Crystal, Space group, System, Method, Result, experiment
tetragonal LiTiSiAs, "P4/nmm, no. 129", -, DFT-r2SCAN, enthalpy of formation -0.70 eV per atom, -
orthorhombic Sm₄O₄Se₃, "Amm2, no. 38", -, DFT-r2SCAN, calculated density 7.09 g/cm³; formation energy ΔE_cp relative to the most competing phases -13 meV atom⁻¹, Sm4O4Se3 (phase not stated): density = 7.08 g/cm³ (directly measured density)
CsLiMoO4, Cm, -, G₀W₀@r2SCAN (with r2SCAN's spin-orbit coupling added), "theoretical G0W0+SOC direct band gap 7.46 eV; theoretical E_g,dir − E_g (G0W0+SOC) 0.01 eV", -
romarchite (SnO), -, -, HSE06 with spin-orbit coupling, "E_inv (HSE06, negative for inverted bands) 2.81 eV; HSE06+SOC band gap 0.27 eV; topological gap (HSE06) 0.00 eV", -
monoclinic HfNF, "P2₁/c, no. 14", -, DFT-HSE06, mean atomic volume 12.5 Å³ per atom, -
Cs2Te·3H2O, P3m1, -, DFT-r2SCAN, mean atomic volume 19.2 Å³ per atom, -
tetragonal CaPt₃P, "P4/nmm, no. 129", "wavelength: 800, thickness: 10", "PBEsol, for the best-conducting or the mean polarisation", energy ħω_pl of the lowest plasma resonance (highest-conductivity or mean polarisation) 13.36 eV, -
CsLiSn2, R-3m, -, DFT-r2SCAN, mean atomic volume 35.4 Å³ per atom, -
CuTh2AsN2, P63/mmc, -, DFT-r2SCAN, dω/dP of the highest-frequency Γ-point mode 1.92 cm⁻¹ per GPa; mode Grüneisen parameter γ_i for the highest zone-centre optical mode 0.40; Raman pressure coefficient ∂ω/∂p (highest-frequency Raman line) 2.39 cm⁻¹ per GPa; lowest mode Grüneisen parameter among Γ-point phonons above 50 cm⁻¹ -4.58; bulk modulus under hydrostatic pressure 126 GPa; frequency of the highest optical mode at q = 0 neglecting LO–TO splitting 600 cm^-1, -
orthorhombic CaSbS₂Br, "Pnma, no. 62", -, r2SCAN+rVV10, magnetic moment 0.00 Bohr magnetons per atom, -
rhombohedral Hf₄ZnC₃, "R-3m, no. 166", -, DFT-PBE, magnetic moment 0.00 Bohr magnetons per atom, -
tetragonal Sc₂Hf₅Ir₃, "P4/mbm, no. 127", -, DFT-r2SCAN, "lowest optic-mode frequency ω_opt,min 34 cm^-1; frequency of the highest optical mode at q = 0 neglecting LO–TO splitting 194 cm^-1; Sc vibrational wavenumber (in phase with its own images) 154 cm^-1", -